{"compound": "elpasolite cesium sodium scandium chloride", "method": "r2SCAN", "remark": "doubtful", "hole effective mass mh* harmonically averaged over directions [m0]": 1.776}
{"compound": "SnSi5", "space_group": "C222", "method": "PBEsol", "remark": "doubtful: the gap is so narrow that the bands may be inverted", "hole effective mass mh* harmonically averaged over directions [m0]": 0.189}
{"compound": "Al3PAs2", "space_group": "I-4m2", "method": "LAK", "hole effective mass mh* harmonically averaged over directions [m0]": 0.316}
{"compound": "cesium hexafluoroosmate(V)", "space_group": "R-3m", "system": "+1% uniaxial strain along [1-100], other dimensions held", "method": "HSE06", "remark": "doubtful: two programs disagree under PBEsol", "hole effective mass mh* harmonically averaged over directions [m0]": 8.671}
{"compound": "C3H7NO2Se", "space_group": "P212121", "method": "r2SCAN+D3(BJ)-ATM", "remark": "doubtful", "hole effective mass mh* harmonically averaged over directions [m0]": 7.688}
{"compound": "C6Cl4Te6Ru2", "space_group": "C2/m", "system": "at 2 GPa", "method": "rVV10", "hole effective mass mh* harmonically averaged over directions [m0]": 1.159}
{"compound": "Cd2As3I", "space_group": "C2/c", "system": "+2% biaxial strain in the (010) plane, other dimensions held", "method": "r2SCAN", "hole effective mass mh* harmonically averaged over directions [m0]": 0.596, "elastic strain energy [meV atom⁻¹]": 5.446, "mean in-plane stress (negative in compression) [GPa]": 1.720}
{"compound": "Cd3Be2Te5", "space_group": "Imm2", "method": "r2SCAN", "hole effective mass mh* harmonically averaged over directions [m0]": 0.286, "isotropic shear modulus μ (Hill approximation) [GPa]": 21.09, "Young's modulus (Voigt–Reuss–Hill average) [GPa]": 54.99, "polycrystalline Poisson's ratio ν (Hill average)": 0.304, "vL (polycrystal) [km/s]": 3.670}
{"compound": "C6H3I3", "space_group": "P212121", "method": "rVV10", "remark": "doubtful", "hole effective mass mh* harmonically averaged over directions [m0]": 1.458}
{"compound": "C4H12CuN2O4", "space_group": "P21/c", "method": "HSE06+D3", "remark": "doubtful", "hole effective mass mh* harmonically averaged over directions [m0]": 4.518}
{"compound": "Bi2S2Te", "space_group": "Immm", "method": "r2SCAN", "remark": "doubtful", "hole effective mass mh* harmonically averaged over directions [m0]": 0.248}
{"compound": "sodium bismuth titanate", "space_group": "R3", "system": "-2.4% biaxial strain in the (0001) plane", "method": "r2SCAN", "hole effective mass mh* harmonically averaged over directions [m0]": 2.221, "elastic strain energy [meV atom⁻¹]": 15.26, "mean in-plane stress (negative in compression) [GPa]": -8.634}
{"compound": "CaHfNb2O8", "space_group": "I-4m2", "method": "PBEsol", "hole effective mass mh* harmonically averaged over directions [m0]": 1.563, "median optical transition energy [eV]": 7.698}
{"compound": "W3S2Se2Te2", "space_group": "P3m1", "system": "at 1 GPa", "method": "r2SCAN+D3(BJ)", "hole effective mass mh* harmonically averaged over directions [m0]": 0.916}
{"compound": "BaSrScFeO6", "space_group": "F-43m", "method": "r2SCAN", "remark": "doubtful", "hole effective mass mh* harmonically averaged over directions [m0]": 1.248}
{"compound": "CsBH2F2", "space_group": "P-4m2", "system": "Pmm2 order with 67% unlike pairs", "method": "PBEsol", "hole effective mass mh* harmonically averaged over directions [m0]": 4.960, "isotropic shear modulus μ (Hill approximation) [GPa]": 5.71, "Young's modulus (Voigt–Reuss–Hill average) [GPa]": 15.00, "maximum zone-centre vibrational frequency of the computational cell [cm-1]": 2237, "configurational energy (Imm2 ordering taken as zero) [meV atom⁻¹]": 3.978, "polycrystalline Poisson's ratio ν (Hill average)": 0.315}